Ca3Au8Sb (R3m) by r2SCAN → average atomic basin volume of calcium from Bader analysis 13.9 Å^3, average atomic basin volume of gold from Bader analysis 22.9 Å^3, average atomic basin volume of antimony from Bader analysis 28.5 Å^3
LaNi2P2Zr (P-3m1, no. 164) by r2SCAN → average atomic basin volume of lanthanum from Bader analysis 21.1 Å^3, average atomic basin volume of zirconium from Bader analysis 13.4 Å^3, average atomic basin volume of nickel from Bader analysis 14.2 Å^3, average atomic basin volume of phosphorus from Bader analysis 19.2 Å^3
Ta4BSe5 (C2/m) by r2SCAN → average atomic basin volume of tantalum from Bader analysis 13.4 Å^3, average atomic basin volume of boron from Bader analysis 12.4 Å^3, average atomic basin volume of selenium from Bader analysis 26.0 Å^3
Ba2ClInO3 (P4/nmm, no. 129) by r2SCAN → average atomic basin volume of barium from Bader analysis 24.1 Å^3, average atomic basin volume of indium from Bader analysis 12.2 Å^3, average atomic basin volume of oxygen from Bader analysis 15.1 Å^3, average atomic basin volume of chlorine from Bader analysis 29.6 Å^3
Cu4RhSc (F-43m, no. 216) by r2SCAN → average atomic basin volume of scandium from Bader analysis 10.2 Å^3, average atomic basin volume of rhodium from Bader analysis 19.2 Å^3, average atomic basin volume of copper from Bader analysis 12.4 Å^3
CrVW2 (P4/mmm, no. 123) by r2SCAN → average atomic basin volume of vanadium from Bader analysis 9.8 Å^3, average atomic basin volume of tungsten from Bader analysis 17.6 Å^3, average atomic basin volume of chromium from Bader analysis 11.1 Å^3
BaGdLiO3 (Cmcm, no. 63) by r2SCAN → average atomic basin volume of lithium from Bader analysis 2.8 Å^3, average atomic basin volume of barium from Bader analysis 24.1 Å^3, average atomic basin volume of gadolinium from Bader analysis 14.7 Å^3, average atomic basin volume of oxygen from Bader analysis 16.3 Å^3
Pd6ScTl (P4/mmm, no. 123) by r2SCAN → average atomic basin volume of scandium from Bader analysis 9.9 Å^3, average atomic basin volume of palladium from Bader analysis 17.0 Å^3, average atomic basin volume of thallium from Bader analysis 17.2 Å^3
yttrium oxytelluride (Y2O2Te) (I4/mmm, no. 139) by r2SCAN → average atomic basin volume of yttrium from Bader analysis 13.9 Å^3, average atomic basin volume of oxygen from Bader analysis 13.3 Å^3, average atomic basin volume of tellurium from Bader analysis 41.5 Å^3
K2Ag2SnTe4 (Fmm2) by r2SCAN+rVV10 → average atomic basin volume of potassium from Bader analysis 21.9 Å^3, average atomic basin volume of silver from Bader analysis 22.5 Å^3, average atomic basin volume of tin from Bader analysis 24.2 Å^3, average atomic basin volume of tellurium from Bader analysis 42.9 Å^3
NbNi4Zn (F-43m, no. 216) by r2SCAN → average atomic basin volume of niobium from Bader analysis 13.6 Å^3, average atomic basin volume of nickel from Bader analysis 11.7 Å^3, average atomic basin volume of zinc from Bader analysis 12.2 Å^3
La3N4Ta (Pmn21, no. 31) by r2SCAN → average atomic basin volume of lanthanum from Bader analysis 24.2 Å^3, average atomic basin volume of tantalum from Bader analysis 13.0 Å^3, average atomic basin volume of nitrogen from Bader analysis 17.4 Å^3